* amorphous InGaZnO$_{4}$ (a-InGaZnO$_{4}$), O atom (bonded to 1 In and 2 Ga; 2.98 Å from the defect) at an O vacancy (charge +2; the missing O was bonded to 1 In, 1 Ga and 2 Zn; nearest metals Zn at 2.2 Å, Zn at 2.4 Å, In at 2.4 Å, Ga at 3.0 Å and In at 3.6 Å): HSE06 on r2SCAN geometries (remark: such values missed their lab check; a learned potential made the glass; includes a lasting rearrangement of the glass) quadrupole coupling C_Q of ¹⁷O 4.98 MHz